compound  space group  functional  result
Au6In2Sb  P-3m1  r2SCAN  mean Bader charge (Au) -0.40 e; mean Bader charge (In) 0.88 e; mean Bader charge (Sb) 0.68 e
HfNbAu  P4/nmm  r2SCAN  elastic constant (C11) 222 GPa; elastic constant (C12) 117 GPa; elastic constant (C13) 126 GPa; elastic constant (C33) 246 GPa; elastic constant (C44) 51.4 GPa; elastic constant (C66) 76.3 GPa
YAlTiO5  Pbam  r2SCAN  mean Bader charge (Y) 2.28 e; mean Bader charge (Al) 2.59 e; mean Bader charge (Ti) 2.30 e; mean Bader charge (O) -1.43 e
C6H8Cl2N4S2  P21/c  r²SCAN+rVV10 shifted to the HSE06 gap  refractive index at 589 nm (at 49° from a) 1.68; refractive index at 589 nm (at 40° from c) 2.10; refractive index at 589 nm (along b) 2.14
La2FeSnO6  R-3  r²SCAN+U  Neel temperature 5.5 K; mean field temperature 14 K; Curie Weiss temperature -37 K; magnon bandwidth 3.4 meV; fastest magnon speed 2.1 km/s; slowest magnon speed 0.35 km/s
Ca2In3Ge2  Cmmm  r2SCAN  nearest neighbours (Ge–Ge) 2.51 Å; nearest neighbours (In–Ge) 2.83 Å; nearest neighbours (In–In) 2.98 Å; nearest neighbours (Ca–Ge) 3.08 Å
NaBiSe2  R-3m  r²SCAN+rVV10 shifted to the HSE06 gap  refractive index at long wavelengths 3.17; electronic permittivity 10.0; refractive index at 589 nm 3.82; birefringence at long wavelengths 0.263; birefringence at 589 nm 0.537; onset of direct absorption at 1 per μm 2.15 eV
YRhPt2Si2  P-3m1  r2SCAN  reflectance (450 nm) 45 %; reflectance (550 nm) 55 %; reflectance (633 nm) 60 %; reflectance (650 nm) 61 %
Zr4IrN2  Cmcm  r2SCAN  unscreened plasma energy of free electrons 3.44 eV; least unscreened plasma energy over polarisations 2.05 eV; lowest plasmon 15.36 eV; plasmonic quality −ε1/ε2 at 633 nm 0.13; sunlight absorbed by an opaque piece 44 %; daylight through a 10 nm film 32 %
Zr3Pd2In  P4/mmm  r2SCAN  width of hyperbolic range 0.00 eV; mean interband ε2 from 800 to 2500 nm 44
Pu3GeC  P63/mmc  r2SCAN  interband ε2 (3 eV) 14; interband ε2 (5 eV) 9.4
Ba2ScBi2  Ibam  r²SCAN+rVV10  mean Bader charge (Ba) 1.24 e; mean Bader charge (Sc) 1.28 e; mean Bader charge (Bi) -1.88 e
Cu5In  P-62m  r2SCAN  shear modulus 36.9 GPa; Young's modulus 101 GPa; Poisson ratio 0.37; density 9.19 g/cm³; hydrostatic bulk modulus 135 GPa; universal anisotropy index 0.64
Mg2Co3Cu  R-3m  r2SCAN  elastic constant (C11) 205 GPa; elastic constant (C12) 89.2 GPa; elastic constant (C13) 54.4 GPa; elastic constant (C33) 197 GPa; elastic constant (C44) 53.7 GPa; elastic constant (C14) 6.8 GPa
Ba3WO6  P21/c  r2SCAN  electron mass (along b) 0.65 m_e; electron mass (at 16° from a) 0.71 m_e; electron mass (at 16° from the normal to the ab plane) 1.4 m_e
Nb2CuSn  P4/mmm  r2SCAN  resistivity times mean free path along worst axis 13.0 ×10⁻¹⁶ Ω m²